Calculated properties

| Crystal | Space group | System | Theory | Result | expt. |
|---|---|---|---|---|---|
| Cs2Sb3Te6 | C2/m, No. 12 | - | r²SCAN+rVV10 | bulk modulus 24 GPa | - |
| Nb3Se4 | P6_3/m, No. 176 | - | r2SCAN meta-GGA | ΔH_f -1.03 eV/atom | - |
| Zn2MoHf3(132) surface | Cmmm, No. 65 | - | r2SCAN meta-GGA | γ_surf 2.03 J/m^2 | - |
| sodium tetracyanoborate (NaBC4N4) | Fd-3m, No. 227 | - | r²SCAN, of the electrons alone, at long wavelengths | birefringence δ 0.000; index of refraction 1.374 | - |
| NbMgCsO4 | F-43m, No. 216 | - | r2SCAN meta-GGA | mean atomic volume 23.3 Å3/atom | - |
| Al2Mn3Ge | Cmmm, No. 65 | - | r2SCAN meta-GGA | ΔH_f -0.25 eV/atom | - |
| BiAu3Sr2(110) surface | Pmmn, No. 59 | - | r2SCAN meta-GGA | γ_surf 0.58 J/m^2 | - |
| SnFeAg2Se4 | I-42m, No. 121 | - | r2SCAN meta-GGA | highest magnetic moment on any atom 3.32 Bohr magnetons; saturation magnetization 0.00 T; energy change from FM to the most stable non-FM ordering -17 meV per magnetic atom | - |
| Ga5Ni2Y(100) surface | Immm, No. 71 | treated as non-magnetic | DFT (PBEsol) | γ_surf 1.33 J/m^2 | - |
| SnSc2Sb | Cmcm, No. 63 | - | the bands' velocities (r²SCAN, with PBEsol's spin-orbit correction) | plasma energy ħω_p calculated with r2SCAN, including any SOC shift 2.56 eV | - |
| AgAlSiTe4 | I-4 | - | r2SCAN meta-GGA | modulus of rigidity 18 GPa; elastic modulus 46 GPa | - |
| cesium hexafluorostannate (Cs2SnF6) | P-3m1, No. 164 | - | HSE06 hybrid DFT | magnetization M 0.00 Bohr magnetons per atom | - |
| beta-silicon nitride | - | - | G0W0@r²SCAN | calculated minimum direct gap minus fundamental gap from G0W0, excluding exciton binding 0.23 eV | - |
| Pb2La4O | I4/mmm, No. 139 | - | r2SCAN meta-GGA | ratio of the two largest principal plasma energies (smaller/larger) 1; solar absorptance of a flat surface 54 %; luminous transmittance in daylight (10 nm film) 34 %; LSPR quality factor −ε′/ε″ (λ = 633 nm) 0.00; R at 633 nm 41 %; absolute reflectance anisotropy between polarizations at 633 nm 5 points | - |
| β-NaFeO2-type lithium gallium selenide | - | temperature: 300 | DFT (PBEsol) | largest principal value of the PBEsol BTE lattice thermal conductivity tensor at room temperature 5.69 W/(m K); PBEsol-BTE mean phonon thermal conductivity at room temperature neglecting phonon-isotope scattering 5.32 W/(m K); PBEsol-BTE ratio of four-phonon to total scattering for heat-transporting modes at room temperature 15.7 %; PBEsol BTE phonon MFP at 50% thermal conductivity accumulation at room temperature 92.3 nm; κ_L along a at room temperature (PBEsol, phonon BTE) 4.96 W/(m K); κ_ph,b (300 K, PBEsol BTE) 4.94 W/(m K) | - |
| Ni5Ca | P6/mmm, No. 191 | - | r2SCAN meta-GGA | density ρ 6.90 g/cc; energy relative to competing phases 1 meV atom⁻¹; crystal binding energy relative to isolated atoms 4.30 eV/atom; density of states at the Fermi level 0.87 per eV per atom | density = 6.61 g/cm³ (CaCu5 type, calculated from lattice parameters) |
| Zn2V3TiC2 | P3m1, No. 156 | - | r2SCAN meta-GGA | mean atomic volume 12.2 Å3/atom | - |
| trivanadium heptoxide (V3O7) | C2/c, No. 15 | - | r²SCAN+U with independent particles and r²SCAN+U's gap, at long wavelengths | static birefringence Δn (IPA) 0.098; index of refraction n(λ → ∞) at the independent-particle level 2.47 | - |
| Sc4C3 | I-43d, No. 220 | temperature: 300 | HSE06 hybrid DFT | highest principal lattice thermal conductivity at room temperature from the Peierls–Boltzmann equation with the HSE06 hybrid functional 11.76 W/(m K); 4ph share of the total scattering rate of heat-carrying phonons at room temperature (HSE06 phonon BTE) 11.4 %; phonon mean free path at which the normalized cumulative κ_L reaches 0.5 (BTE with HSE06, T = 300 K) 23.3 nm; phonon thermal conductivity along a at room temperature from the BTE with HSE06 force constants 11.76 W/(m K); lattice thermal conductivity along the b axis at room temperature from the Boltzmann transport equation with HSE06 11.76 W/(m K); HSE06 κ_ph(300 K) along the crystallographic c axis from the Peierls–Boltzmann equation 11.76 W/(m K) | - |
| CaSiTeO6 | P312, No. 149 | - | revTPSS | magnetization M 0.00 Bohr magnetons per atom | - |
| hexagonal perovskite Nb4Ba5O15 | - | - | r²SCANh | magnetization M 0.00 Bohr magnetons per atom | - |
| LaPt2Si2 | P4/nmm | (100) surface | r2SCAN meta-GGA | electron work function 3.98 eV | - |
| Sc5Bi4Se | I4/mmm | - | r2SCAN meta-GGA | density ρ 7.32 g/cc; energy relative to competing phases 43 meV atom⁻¹; crystal binding energy relative to isolated atoms 4.18 eV/atom; density of states at the Fermi level 0.29 per eV per atom | - |
| Hg3HfS2Cl6 | P21/c | - | HSE06 hybrid DFT | calculated E_g (direct) 4.07 eV | - |
| Ca2InPN4 | P21 | - | r2SCAN meta-GGA | modulus of rigidity 59 GPa; elastic modulus 152 GPa | - |
| InZnAgTe3 | Cm, No. 8 | - | HSE06 hybrid DFT | calculated E_g (direct) 0.97 eV; calculated E_gap with SO coupling 0.81 eV | - |
| ZrTaO4 | P21/c | - | r²SCAN+rVV10 | modulus of rigidity 79 GPa; elastic modulus 213 GPa | - |
| AlZn2CuTe4 | I-42m, No. 121 | - | AMSET without the carriers' screening of phonons (r²SCAN's bands fitted to HSE06's, with spin-orbit coupling) | POP share of the total hole scattering rate at 900 K (pure crystal) 92 %; p-type power factor anisotropy at 900 K (AMSET, best-axis peak over worst-axis value at the same doping) 1.1; (S²σ)_max for hole doping along the highest-PF axis (AMSET, T = 900 K) 23.5 μW/(cm K²); hole conductivity σ_p from AMSET (10¹⁹ holes/cm³, 900 K) 40 S/cm; μ_p from AMSET at 900 K and 10¹⁹ holes/cm³ 25 cm² V⁻¹ s⁻¹ | - |
| Co4Fe3 | I4/mmm, No. 139 | - | r2SCAN meta-GGA | calculated E_g 0.00 eV | - |
| Y2SiSe | Cmcm, No. 63 | - | r2SCAN meta-GGA | modulus of rigidity 53 GPa; elastic modulus 130 GPa | - |
| Al6Ag5 | C2/m, No. 12 | - | r²SCAN with the coupling to phonons | γ (r2SCAN, with SOC correction if any) 10.53 mJ/(mol K²) | - |
| HfAg2Te3 | C2/m, No. 12 | - | r2SCAN meta-GGA | density ρ 7.59 g/cc; energy relative to competing phases 20 meV atom⁻¹; crystal binding energy relative to isolated atoms 3.68 eV/atom | - |